First-principles data

Within r2SCAN+rVV10, Ag2SnTe3 (#71) is found to have a mass density of 7.58 g/cm³, an energy above the convex hull of competing phases of 28 meV per atom, a cohesive energy E_c of 3.02 eV per atom and a density of states at the Fermi energy of 0.51 per eV per atom.